First-principles data

F$_3$K$_2$Na [I4/mmm]
functional: r2SCAN meta-GGA
lowest Γ-point phonon frequency excluding acoustic modes (imaginary reported as negative): -41.94 1/cm
average high-frequency dielectric constant: 1.910
static refractive index n(0) averaged over directions: 1.382
signed birefringence (n$_ε$ − n$_ω$): -0.004

Ca3PBr3 [Pm-3m], -1.5% uniaxial strain along [001]
functional: DFT-LDA
lowest Γ-point phonon frequency excluding acoustic modes (imaginary reported as negative): 31.91 1/cm

Ag$_3$AlGa$_2$O$_6$ [C2/m], +2% uniaxial strain along [001], other dimensions held
functional: DFT (PBEsol)
lowest Γ-point phonon frequency excluding acoustic modes (imaginary reported as negative): 88.54 1/cm

GaSe$_2$Y$_3$ [Immm], +1% biaxial strain in the (001) plane
functional: DFT (PBEsol)
lowest Γ-point phonon frequency excluding acoustic modes (imaginary reported as negative): 86.96 1/cm

Sr3Sc2O6 [I4/mmm]
functional: rigid-ion Morse (force field)
lowest Γ-point phonon frequency excluding acoustic modes (imaginary reported as negative): 60.20 1/cm

ordered HgBe$_2$S$_{1.5}$Se$_{1.5}$ [P3m1]
functional: PET-MAD-S 1.6 (machine-learned potential)
lowest Γ-point phonon frequency excluding acoustic modes (imaginary reported as negative): 25.33 1/cm

In$_2$S$_2$Se [Imm2]
functional: r2SCAN meta-GGA
lowest Γ-point phonon frequency excluding acoustic modes (imaginary reported as negative): 22.32 1/cm

SV [Pnma]
functional: HSE06 hybrid DFT
lowest Γ-point phonon frequency excluding acoustic modes (imaginary reported as negative): 174.6 1/cm